First-principles data

Q: What does LDA give for Hf3Nb2Se10 [I4/mmm]?
A: The density of states within about 0.4 eV of the Fermi level is 0.805 states/eV per atom.

Task: estimate the PBE result for WVO4 [Cmmm] (alternating spin-up and spin-down (001) planes).
Answer: density of states within about 0.4 eV of the Fermi level 0.559 states/eV per atom, largest spin moment on one atom 1.426 μB and energy relative to the ferromagnetic start 11.15 meV per V atom

Q: What does PBEsol+D3(BJ) give for NaPb5 [P-421m] (on the lattice of NaSn5)?
A: The density of states within about 0.4 eV of the Fermi level is 0.474 states/eV per atom.

Task: estimate the r2SCAN result for Ta2W2Se5Te3 [P3m1] (remark: doubtful: the average over energy may be far from the value at the Fermi level itself, and can even change the other way).
Answer: density of states within about 0.4 eV of the Fermi level 0.423 states/eV per atom